Calculated properties

When N on O's site next to a vacancy of O in cubic Sc2O3 [Ia-3] (charge -1, atom: Sc with 1 N at 2.10 Å and 4 O at 2.12 to 2.20 Å, 2.1 Å from the defect) is calculated with PBEsol ΔSCF on r2SCAN geometries (remark: such values missed their lab check, which had only other elements), the Sc 2p XPS chemical shift vs. the equivalent site in the defect-free crystal is -1.51 eV and the ΔE_B(Sc 2p) relative to the perfect-crystal Sc site average is -1.53 eV.